Calculations on the KBiSeTe(11-20) surface (#160) (10.9 Å thick film) with HSE06 yield a surface energy of 0.34 J/m².
With PBEsol, we obtain for the KTlSe2(101) surface (#140) (13.2 Å thick film) a surface energy of 0.36 J/m².
With PET-OMAD-S (machine-learned potential), we obtain for the (010) surface of SrAuSbSe3 (P21/m) (6.0 Å film) a surface energy of 0.53 J/m².
With LDA, we obtain for the Pb3Sn2Se4Te(11-20) surface (#160) (6.5 Å thick film) (remark: doubtful: it includes the strain energy of another functional's geometry) a surface energy of 0.49 J/m².
Calculations on the (110) surface of NbMnIrAl (F-43m) (4.3 Å film) with HISS (remark: doubtful: it includes the strain energy of another functional's geometry) yield a surface energy of 1.72 J/m².
With PBEsol+SOC, we obtain for the (001) surface of MoFe4 (I4/mmm) (14.5 Å film) (remark: doubtful: it includes the strain energy of another functional's geometry) a surface energy of 3.07 J/m².
With revTPSS, we obtain for the (010) surface of Pb4SnSSe4 (C2/m) (4.3 Å film) (remark: doubtful: it includes the strain energy of another functional's geometry) a surface energy of 0.23 J/m².
Calculations on the (100) surface of TaRuRhGa (I-4m2) (6.2 Å film) with r2SCAN yield a surface energy of 2.58 J/m².
With PBEsol, we obtain for the TaNiAl2(110) surface (#123) (4.0 Å thick film) a surface energy of 2.03 J/m².
With r2SCAN, we obtain for the Ni3Cu5In4(10-10) surface (#164) (3.7 Å thick film) a surface energy of 1.23 J/m².
Calculations on the CaRuBN(100) surface (#129) (3.6 Å thick film) with HSE06 (remark: doubtful: it includes the strain energy of another functional's geometry) yield a surface energy of 1.67 J/m².
Calculations on the (110) surface of TaFeRhZn (F-43m) (4.2 Å film) with vdW-DF (remark: doubtful: it includes the strain energy of another functional's geometry) yield a surface energy of 2.04 J/m².
With PBEsol, we obtain for the NbMo3(0001) surface (#166) (3.7 Å thick film) a surface energy of 3.14 J/m².
Calculations on the Y3ScIr4(110) surface (#123) (6.9 Å thick film) with PET-OMat-S (machine-learned potential) yield a surface energy of 1.41 J/m².
Calculations on the ordered Ba0.5Ca0.5AuAs(11-20) surface (#164) (11.1 Å thick film) with MACE-MPA-0 (machine-learned potential) yield a surface energy of 0.68 J/m².
With vdW-DF3-opt1, we obtain for the (110) surface of Ti3MoRh2 (P4/mmm) (4.4 Å film) (remark: doubtful: it includes the strain energy of another functional's geometry) a surface energy of 2.34 J/m².
Calculations on the Cs4BeP2(11-20) surface (#166) (14.9 Å thick film) with PBEsol+D3(BJ) (remark: doubtful: it includes the strain energy of another functional's geometry) yield a surface energy of 0.39 J/m².
Calculations on the Sc2InN3(010) surface (#59) (6.8 Å thick film) with r2SCAN+SOC (remark: doubtful: it includes the strain energy of another functional's geometry) yield a surface energy of 1.18 J/m².
Calculations on the ordered Ba0.5Sr0.5WO4(100) surface (#119) (7.8 Å thick film) with vdW-DF3-opt1 (remark: doubtful: it includes the strain energy of another functional's geometry) yield a surface energy of 0.39 J/m².
Calculations on the NbPtPd4(100) surface (#65) (5.9 Å thick film) with PET-OMat-S (machine-learned potential) yield a surface energy of 1.90 J/m².
With r2SCAN, we obtain for the ordered In0.5GaAl0.5O3(11-20) surface (#148) (10.3 Å thick film) a surface energy of 1.39 J/m².
With PBEsol, we obtain for the CrAsSe(001) surface (#198) (12.1 Å thick film) a surface energy of 0.91 J/m².
With HSE06, we obtain for the (101) surface of V4SiSb2 (I4/mcm) (6.3 Å film) (remark: doubtful: it includes the strain energy of another functional's geometry) a surface energy of 1.62 J/m².
Calculations on the K4ThO4(010) surface (#12) (7.5 Å thick film) with r2SCAN+D3(BJ) (remark: doubtful: it includes the strain energy of another functional's geometry) yield a surface energy of 0.72 J/m².
With PBEsol, we obtain for the PtAg3(11-20) surface (#166) (7.0 Å thick film) a surface energy of 1.48 J/m².
Calculations on the Pd5Ag3(110) surface (#69) (11.4 Å thick film) with TM (remark: doubtful: it includes the strain energy of another functional's geometry) yield a surface energy of 1.60 J/m².
With r2SCAN+rVV10, we obtain for the HfZrCS(11-20) surface (#160) (8.4 Å thick film) a surface energy of 2.68 J/m².
With HSE06, we obtain for the Ba3Pt7Ga2(100) surface (#12) (13.8 Å thick film) (remark: doubtful: it includes the strain energy of another functional's geometry) a surface energy of 1.02 J/m².
Calculations on the PdZn3(111) surface (#221) (6.6 Å thick film) with r2SCAN+rVV10 (remark: doubtful: it includes the strain energy of another functional's geometry) yield a surface energy of 1.29 J/m².
With LDA, we obtain for the WAs(110) surface (#109) (7.1 Å thick film) (remark: doubtful: it includes the strain energy of another functional's geometry) a surface energy of 1.73 J/m².
With LDA, we obtain for the RbCaSb(100) surface (#129) (8.0 Å thick film) (remark: doubtful: it includes the strain energy of another functional's geometry) a surface energy of 0.56 J/m².
With HSE06, we obtain for the Sr3SSe2(010) surface (#71) (12.3 Å thick film) a surface energy of 0.37 J/m².